Calculated properties

compound; space group; method; magnetic moment [μB/atom]
orthorhombic ScTiCo2Sb2 (scandium titanium cobalt antimonide); Pmn2_1; r2SCAN; 0.1
cubic La5Fe3Ga2 intermetallic; I2_13; r2SCAN; 0.0
monoclinic Li3Mg2PuO6 (lithium magnesium plutonium oxide); C2/m; r2SCAN+U; 0.0
Sr2Cu3O4I2; I4/mmm; r2SCAN+U; 0.1
monoclinic LaYCo intermetallic; P2_1/m; r2SCAN; 0.0
orthorhombic WCr2Al intermetallic; Imm2; r2SCAN; 0.0
trigonal AgCoIrF6 (silver cobalt iridium fluoride); P-31c; r2SCAN+U; 0.0
Pu2Ti2O7; C2/m; r2SCAN+U; 0.0
monoclinic Na3Ca2MoO6 (sodium calcium molybdenum oxide); C2/m; r2SCAN+U; 0.0
tetragonal LiCuPdF6 (lithium copper palladium fluoride); P4_2nm; r2SCAN; 0.0
tetragonal Rh2FeGa intermetallic; P4/mmm; r2SCAN; 1.1
monoclinic NaPuO2 (sodium plutonium oxide); C2/c; r2SCAN+U; 1.2
Ti2CrSi2; P4/mbm; r2SCAN; 0.1
trigonal CdInPuBr6 (cadmium indium plutonium bromide); P-31c; r2SCAN+rVV10; 0.6
BaYb2NiO5; Immm; r2SCAN+U; 0.0
hexagonal Y10Ga3As3 (yttrium gallium arsenide); P-62m; r2SCAN; 0.1